{"formula": "alpha-VO(TeO3)", "sg": "P21/c", "case": "(001) surface, ending in O over OTe, from the bulk band edges", "xc": "r²SCAN+U", "electron affinity [eV]": 4.35}
{"formula": "magnesium tetraphosphide (001) surface", "sg": "P21/c, #14", "case": "outermost layer P, subsurface 2 P, from the bulk band edges", "xc": "hybrid DFT (HSE06)", "electron affinity [eV]": 4.36}
{"formula": "MgCdGe2P4", "sg": "I-4", "case": "(001) surface, ending in half a plane of CdGe over 2 P, from the bulk band edges", "xc": "DFT (r2SCAN)", "electron affinity [eV]": 3.19}
{"formula": "WOF3", "sg": "P212121", "case": "(100) surface, ending in F (out of OF) over F, F, W, O (out of OF), OF, W, F, F, F, F, W, OF and OF, from the bulk band edges", "xc": "r²SCAN+U", "electron affinity [eV]": 6.87}